DFT results

According to HSE06, aluminum-site bismuth in corundum (Al2O3) (charge -1, spin 1/2, about C3 symmetry, nucleus: Al with 6 O at 1.85 to 2.00 Å, 4.65 Å from the atom with the most spin, mean of 3 alike) has a quadrupole coupling eQVzz/h of ²⁷Al of 2.75 MHz, a field-gradient asymmetry η of 0.35, a net spin on the atom (in its Voronoi cell) of 0.003 electrons, a net s spin on the atom (in its PAW sphere) of 0.001 electrons and a net p spin on the atom (in its PAW sphere) of 0.001 electrons.